Computed values

## Si3B4O12 (Cmc21, #36)
r2SCAN meta-GGA results
magnetic moment: 0.00 μB per atom

## Ti2ThN4 (P2/c, #13)
r2SCAN meta-GGA results
magnetic moment: 0.00 μB per atom

## FeCoF6 (R-3, #148)
HSE06 hybrid DFT results
magnetic moment: 0.12 μB per atom

## Pd12Mn6Na5O36 (P2/m, #10)
r²SCAN+U results
remark: the magnetic order is undecided
magnetic moment: 0.39 μB per atom

## WTa4Si3 (I4/mcm, #140)
r2SCAN meta-GGA results
magnetic moment: 0.00 μB per atom

## IrLa2Si2 (Cc, #9)
DFT (PBE) results
magnetic moment: 0.00 μB per atom

## OsFePb2O6 (I4/m, #87)
r²SCAN+U results
magnetic moment: 0.00 μB per atom

## Au2AsS2 (C2/m, #12)
r²SCAN+rVV10 results
magnetic moment: 0.00 μB per atom

## CsP2 (R-3m, #166)
r2SCAN meta-GGA results
magnetic moment: 0.11 μB per atom

## ZrS3 (P21/m)
r²SCAN+rVV10 results
magnetic moment: 0.00 μB per atom

## MgBaRb2Br6 (Fm-3m, #225)
r²SCAN+rVV10 results
magnetic moment: 0.00 μB per atom

## LiCsF2 (Fd-3m, #227)
r2SCAN meta-GGA results
magnetic moment: 0.00 μB per atom

## O (I4/mmm, #139)
r²SCAN+D4 results
magnetic moment: 0.00 μB per atom

## Fe4LiP (I422, #97)
r2SCAN meta-GGA results
magnetic moment: 1.68 μB per atom

## LaAu2 (P6/mmm)
DFT (PBE) results
magnetic moment: 0.00 μB per atom

## CPNCl2 (P21, #4)
r²SCAN+D4 results
magnetic moment: 0.00 μB per atom